Simulation summary

Within r2SCAN+D3(BJ)-ATM+SOC, the (110) surface of CaCuAs (I41md) (film 5.8 angstroms in thickness) is found to have an E_vac − E_CBM of 3.26 eV.
Within DFT (PBEsol), the (100) surface of ThCrS3 (Pnma) (film 3.5 angstroms in thickness) (remark: not the ground state) is found to have an E_vac − E_CBM of 4.32 eV.
Within DFT (PBEsol), the (010) surface of CdHgS2 (Pmc21) (film 21.5 angstroms in thickness) is found to have an E_vac − E_CBM of 5.20 eV.
The (110) surface of Nowotny–Juza lithium zinc arsenide (film 12.5 angstroms in thickness) was studied in rev-vdW-DF2, where its E_vac − E_CBM equals 3.48 eV.